Q: What does B3LYP-D4/C-PCM with 12 explicit outer waters give for aqueous [Co(CH2N5)(OH)(H2O)4]⁺ (octahedral, singlet, ligand bound by 1 ring N; ligand, in any protonation state: 5-aminotetrazolate)?
A: The mean cobalt–ring nitrogen bond length is 1.906 angstrom, the mean Co–O(hydroxido) bond length is 1.872 angstrom, the mean bond length ⟨Co–Ow⟩ is 1.945 angstrom, the number of H-bonds donated by the solute to the outer waters is 8 and the total number of HBs accepted from the outer solvating waters is 5.